- intermetallic Gd2Co5IrPt4 (#71): HSE06 hybrid DFT (remark: doubtful: the cell isn't fully relaxed) computed band gap 0.00 eV
- La4S4TeSe (C2/m): PET-OMAD-S (machine-learned potential) bulk modulus 40 GPa
- magnesium telluride MgTe (#160): GGA-PBEsol bulk modulus 36 GPa
- SnSiSe4 (#82): GGA-PBEsol elastic constant C33 30.99 GPa, elastic constant C44 18.57 GPa, Poisson's ratio (Hill average) 0.247, longitudinal speed of sound in a polycrystal 2.591 km/s, transverse speed of sound in a polycrystal 1.503 km/s, elastic Debye temperature 163.3 K
- rutile GeO2, +1.6% uniaxial strain along [001], other dimensions held: revPBE0 computed smallest direct gap 4.159 eV [observed: unstrained GeO2 (rutile, P42/mnm): band gap 4.68 eV]
- SiO2 (#182), +2.4% uniaxial strain along [0001]: r2SCAN meta-GGA lowest optical phonon at the zone centre (negative if imaginary) 36.42 cm⁻¹
- Hg3As2BrCl (#1): HSE06+D3 density 6.776 g/cm³, mean distance to the nearest neighbour 2.478 Å, lattice constant a 4.453 Å, lattice constant b 5.995 Å, lattice constant c 8.468 Å, mean distance from Cl to its nearest neighbour 2.424 Å
- Cr2ZnB (P63/mmc): r2SCAN meta-GGA volume 11.3 Å³/atom